When SiH2Cl adsorption on CoSi(100) terminated by both Co and Si, bearing 1.9 preadsorbed ethylcyclopentadienyl ligands per nm² (supercell area of 1.56 nm²) is calculated with r2SCAN+rVV10//rev-vdW-DF2 (remark: the same calculation in rev-vdW-DF2 missed its lab check on clean surfaces; the slab's lower magnetic state isn't used; the clean surface's cell may differ in width), the change in adsorption energy from the clean surface (positive if weaker) is 0.12 eV.

We ran optB88-vdW//rev-vdW-DF2 on Ru(Me-amd)2(CO)2 adsorbed on Ru(10-15) precovered with 17.7 Si per nm² (1.69 nm² cell, Me-amd: N,N'-dimethylacetamidinate) (remark: the same calculation in rev-vdW-DF2 missed its lab check on clean surfaces; an adsorbed state may be short-lived; the layer is metastable; the clean surface was searched harder than the layer; it binds differently on the clean surface) and found that its change in adsorption energy from the clean surface (positive if weaker) is 2.96 eV.

We ran optB88-vdW//rev-vdW-DF2 on AlH(CH3) adsorbed on Al-terminated RuAl(100) carrying 2.5 preadsorbed C2H5C5H4 per nm² (supercell area of 1.61 nm²) (remark: the same calculation in rev-vdW-DF2 missed its lab check on clean surfaces; the layer rearranges into a higher form than its reference, and a lower one may exist; the search may have missed a lower arrangement of the layer; the clean surface's cell may differ in width) and found that its change in adsorption energy from the clean surface (positive if weaker) is 0.17 eV.

We ran r2SCAN+rVV10//rev-vdW-DF2 on Al(CH3)3 on Al/Ni-terminated NiAl(110) in the presence of preadsorbed CH3 (7.5 × 10¹⁴ cm⁻²) (supercell area of 0.94 nm²) (remark: the same calculation in rev-vdW-DF2 missed its lab check on clean surfaces; the layer has a lower arrangement that the search missed; it binds differently on the clean surface) and found that its change in adsorption energy from the clean surface (positive if weaker) is 0.42 eV.